Computed values

* ordered Hg0.25Cd0.75Te (space group I-42m, no. 121), C at an interstitial site: r2SCAN+rVV10 binding energy of one added C atom -5.33 eV, volume that one added C atom takes up 14.2 Å³, change of the cell's net moment with one C atom added 2 μB
* CdBe2Te3 (space group Cc): r2SCAN+rVV10 density 5.47 g/cm³, cohesive energy 3.21 eV/atom
* Ru2YSi (space group Cmcm, no. 63): r²SCAN volume 17.8 Å³ per atom
* Dy2Re2Si2B (space group C2/m), (001) surface: RPBE adsorption energy of C by RPBE 2.26 eV
* SnSbTe3 (space group P2_1/m, no. 11), neutral Te vacancy: r2SCAN+rVV10 change of the net moment by a vacancy 0.00 μB
* Al5FeMn4 (space group P4/mmm, no. 123): r2SCAN, for its lowest face surface energy 1.57 J/m², work function 4.62 eV
* FeCaP (space group P4/nmm, no. 129): r²SCAN shear modulus 55 GPa, Young's modulus 132 GPa
* CuMg14AlO16 (space group Pmmm), (010) surface: r²SCAN (remark: may be polar) surface energy 1.05 J/m²
* Zn4CdTe4Se (space group Imm2, no. 44), Sb-on-Se substitution: the study of a defect (r2SCAN+rVV10, against HSE06's band edges, with one trapped carrier's self-interaction removed) defect's formation energy in mid-gap, under the growth that favours it 0.49 eV, defect's formation energy in mid-gap on its cheapest site, under the growth that favours it 0.49 eV
* Cd2SnSiP4 (space group I-4), Na on Cd's site: r2SCAN, against HSE06's band edges defect's deepest level, from the nearer band edge 0.20 eV, defect's acceptor level, above the valence-band top 0.20 eV, defect's classical barrier to capture 1.52 eV, peak energy of the acceptor's emission 1.43 eV
* Fe3Zr (space group P6_3/mmc, no. 194): r²SCAN largest atomic moment 2.67 μB, magnetisation 1.23 T, size of the spin polarisation at Fermi level 2 %, lead of parallel spins over the best other order 79 meV per magnetic atom
* La2SbH3 (space group P-3m1): r²SCAN net magnetic moment 0.00 μB per atom